compound & case & functional & remark & out-of-plane E-field in the film (negative if depolarizing) [MV/cm] \\
\hline
a shorted capacitor of wurtzite Al0.67Sc0.33N (0001) between Ti-ended TiN(111) electrodes & 8 cation planes thick, ordered alloy with zigzag chains of the rarer cation, rock-salt TiN strained to fit the film, abrupt single-domain model, with Al in place of all the outermost cations at its top interface, polarized away from the top interface & TASK on r²SCAN+rVV10 geometries & not checked against measurements; the electrode is strained by up to 5.6% & 6.4 \\
RhAl(110)/Pca2_1-ZrO₂(001)/RhAl(110) heterostructure under short-circuit boundary conditions & single-domain film of 8 cation layers, sharp interfaces, RhAl (CsCl structure) strained to the film lattice, P relative to cubic fluorite & TASK on r²SCAN+rVV10 geometries & not checked against measurements & 3.3 \\
a shorted capacitor of wurtzite Al0.67Sc0.33N (0001) on Pt(111) and under W-ended WN(0001) & 8 cation planes thick, ordered alloy with zigzag chains of the rarer cation, fcc Pt and NiAs-type WN strained to fit the film, abrupt single-domain model, polarized toward the top interface & RPBE on r²SCAN+rVV10 geometries & not checked against measurements & -1.6 \\
short-circuited Mo(001)/Hf₀.₅Zr₀.₅O₂(001)/Mo(001) capacitor with the film in the ferroelectric Pca2_1 phase & thickness 8 cation planes, chemically ordered alloy, bcc-Mo strained in plane to the ferroelectric, atomically sharp interfaces, monodomain, polarization with respect to the cubic fluorite phase & LDA on r²SCAN+rVV10 geometries & not checked against measurements; the electrode is strained by up to 5.6% & 2.3 \\